Calculated properties

[r2SCAN+rVV10] monoclinic WPdS2Se2 in C2/m: density = 7.118 g/cm³, mean distance to the nearest neighbour = 2.447 Å, lattice constant a = 12.72 Å, lattice constant b = 3.393 Å, lattice constant c = 6.300 Å, β of the conventional cell = 118.5 °
[DFT-PBEsol] CrRu2Ir6 in C2/m, +0.8% biaxial strain in the (001) plane: density of states within about 0.2 eV of the Fermi level = 0.911 states/eV per atom, energy relative to the unstrained cell = 4.011 meV/atom, mean in-plane stress, positive in tension = 5.703 GPa
[MACE-MPA-0 (machine-learned potential)] tetragonal GaNi4Pt4 in I4/mmm: lowest optical phonon at the zone centre (negative if imaginary) = 92.54 cm⁻¹
[r2SCAN+D3(BJ)] trigonal Al2Cd2Se3Te2 in P-3m1, ε_biax = +1.5% in the (0001) plane: energy relative to the unstrained cell = 3.580 meV/atom, mean in-plane stress, positive in tension = 1.479 GPa